RPBE on r²SCAN+rVV10 geometries gives one Ag atom on unsupported perfect graphene (remark: not checked against measurements) a through-plane migration barrier across the sheet from the landing site of 10.78 eV.
r²SCAN-D4//PBE0-D3(BJ) gives gaseous Ru(iPr-fmd)2 (iPr-fmd: N,N'-diisopropylformamidinato) an E_BS(M_S = 0) − E(S = 1) of 24.3 kJ mol⁻¹.
HISS gives near-interfacial V_O defect containing 2 added H atoms, a-HfO2 on a-In3GaZn2O8 (0.5 Å into the a-In3GaZn2O8 from interface 2) (remark: one site in one model; the defect moves or rebonds away from this site; a lower structure may be missing; not checked against measurements) a total energy gain from adding 2 free H atoms, charge state +2 throughout of 4.54 eV and a binding energy of 2 H relative to free atoms (positive = bound), with the Fermi level at the conduction band minimum of amorphous In3GaZn2O8 of 4.54 eV.
PBEsol on HSE06 geometries gives a Sn substitutional on Ga next to the F interstitial in InGaZnO4 (P2/m) (Ga and Zn ordered in rows, charge +1, spin 1/2, about Cs symmetry, nucleus: Sn with 5 O at 2.01 to 2.11 Å and 1 F at 2.07 Å, part of the defect, 4.28 Å from the atom with the most spin) (remark: the isotropic part lacks core polarization) an a_iso(¹¹⁹Sn) of 17.7 MHz and an anisotropic ¹¹⁹Sn hyperfine coupling constant b (A∥ = a + 2b) of -1.14 MHz.
LDA predicts that Ce-alloyed polar Pca2₁ HfO2 with Ce on 12.5% of cation sites ((001) film, +2% biaxial strain, one Hf28Ce4O64 SQS) (remark: not checked against measurements) has a one third of the trace of the static dielectric tensor at fixed strain of 25.9, a film k value (static, out-of-plane, fixed strain) of 26.2, a mean high-frequency relative permittivity of 5.53, a static k value along the long a-axis at fixed strain of 22.7, a clamped static relative permittivity along b of 28.9 and a polar-axis (c) static dielectric constant, strain-clamped of 26.2.
HSE06-D3//r²SCAN+rVV10 predicts that ZnMe2 adsorbed on hydroxylated anatase TiO2(001), with 4.7 terminal OH per nm² (coverage 0.78 per nm², intact) (remark: not checked against measurements; the real surface's reconstruction is left out) has an adsorbate binding energy E_b (more negative = stronger binding) of -0.63 eV.
r²SCAN gives near-interface oxygen vacancy in a-HfO2/a-SiO2 (1.2 Å into the amorphous HfO2 from interface 1, total charge +1, reaction: H in the O vacancy → the vacancy + H on a nearby anion) (remark: one path at one site in one model; not checked against measurements) a forward activation energy of 3.05 eV.
rev-vdW-DF2 gives cyclo-CH(SiI3)CHCHCHCH/NiSi(111) (Ni/Si termination) (remark: this method missed its lab check) an adsorption energy ΔE_ads (exothermic negative) of -2.12 eV and an E_f (vs. HI(g), SiH4(g), CH4(g), H2(g)) of 1.69 eV.